First-principles data

Hg₃Mg₃Se₇Zn in R3, rhombohedral by GGA-PBEsol => direction-averaged hole mass mh (harmonic mean) 0.222 m₀, G_Hill 15.91 GPa, Young's modulus (Voigt–Reuss–Hill average) 43.24 GPa, c11 77.28 GPa, c12 40.46 GPa, c13 35.23 GPa
CsLiZnSe2 in I-4m2 by r²SCAN => direction-averaged hole mass mh (harmonic mean) 0.634 m₀
CuH₆IrK₂ in P3̄m1, trigonal by PBEsol+SOC => direction-averaged hole mass mh (harmonic mean) 1.892 m₀, G_Hill 12.52 GPa, Young's modulus (Voigt–Reuss–Hill average) 32.54 GPa, c11 41.22 GPa, c12 12.87 GPa
Lu₃MoO₆ in R3̄, rhombohedral by GGA-PBEsol (remark: doubtful) => direction-averaged hole mass mh (harmonic mean) 7.307 m₀
ordered Rb₀.₅Cs₀.₅Ag₂P in I4̄m2, tetragonal by GGA-PBEsol => direction-averaged hole mass mh (harmonic mean) 0.312 m₀, G_Hill 4.75 GPa, Young's modulus (Voigt–Reuss–Hill average) 13.58 GPa, c11 38.77 GPa, c12 14.84 GPa, c13 37.66 GPa
Cl₂HgSb₂Te₂ in C2/m, monoclinic by rSCAN (remark: doubtful) => direction-averaged hole mass mh (harmonic mean) 2.888 m₀
AsGaS₄ in I4̄, tetragonal by r²SCAN (remark: doubtful) => direction-averaged hole mass mh (harmonic mean) 1.009 m₀
HfLuNbO₆ in P3̄1c, trigonal by GGA-PBEsol (remark: doubtful: two programs disagree under PBEsol) => direction-averaged hole mass mh (harmonic mean) 1.181 m₀
ordered Mg₀.₂₅Zn₀.₇₅Se in Pm, monoclinic by PBEsol+D3(BJ) => direction-averaged hole mass mh (harmonic mean) 0.312 m₀, G_Hill 19.79 GPa, Young's modulus (Voigt–Reuss–Hill average) 53.92 GPa, ν_VRH 0.362, longitudinal acoustic velocity (polycrystalline average) 4.369 km s⁻¹
BeMg₂Te₃ in Cc, monoclinic by r2SCAN+D3(BJ)-ATM => direction-averaged hole mass mh (harmonic mean) 0.445 m₀
InSbCl6 in P312 by mBJ => direction-averaged hole mass mh (harmonic mean) 2.422 m₀
AsCaLi in P4/nmm, tetragonal by MS-B86bl (remark: doubtful) => direction-averaged hole mass mh (harmonic mean) 1.309 m₀